formula & symmetry & method & result \\
\hline
Y$_{6}$PtAg$_{5}$ & Cmmm & r2SCAN meta-GGA & mean Bader charge (Y) 1.62 e; mean Bader charge (Pt) -2.33 e; mean Bader charge (Ag) -1.48 e \\
Rh$_{2}$Te & Pnma & r2SCAN meta-GGA & mean Bader charge (Rh) -0.18 e; mean Bader charge (Te) 0.37 e \\
ordered Ba$_{1.75}$Sr$_{1.25}$MoN$_{4}$ & P2$_{1}$ & r2SCAN meta-GGA & mean Bader charge (Ba) 1.42 e; mean Bader charge (Sr) 1.50 e; mean Bader charge (Mo) 2.06 e; mean Bader charge (N) -1.60 e \\
C$_{14}$H$_{16}$N$_{2}$S$_{2}$ & P2$_{1}$/c & r2SCAN+rVV10 & mean Bader charge (C) 0.07 e; mean Bader charge (H) 0.06 e; mean Bader charge (N) -1.26 e; mean Bader charge (S) 0.26 e \\
Rb$_{2}$NpIr$_{3}$O$_{12}$ & R$\bar{3}$m & r2SCAN meta-GGA & mean Bader charge (Rb) 0.92 e; mean Bader charge (Np) 2.82 e; mean Bader charge (Ir) 2.22 e; mean Bader charge (O) -0.94 e \\
Ba$_{3}$GeSe$_{4}$ & Pm & r2SCAN+rVV10 & mean Bader charge (Ba) 1.43 e; mean Bader charge (Ge) 0.61 e; mean Bader charge (Se) -1.23 e \\
Na2SO4·8H2O & P-1 & r2SCAN+rVV10 & mean Bader charge (Na) 0.89 e; mean Bader charge (H) 0.63 e; mean Bader charge (S) 4.06 e; mean Bader charge (O) -1.32 e \\
BiCrSe$_{3}$ & P2$_{1}$/m & r2SCAN+rVV10 & mean Bader charge (Bi) 1.06 e; mean Bader charge (Cr) 1.25 e; mean Bader charge (Se) -0.77 e \\